Simulation summary

LDA gives rhombohedral In3Al4P3As4 [R3m, rhombohedral] (uniaxially strained by +1.6% along [0001], zero transverse strain) (remark: doubtful: it includes the strain energy of another functional's geometry) a total energy per atom referenced to zero strain of 5.957 meV/atom.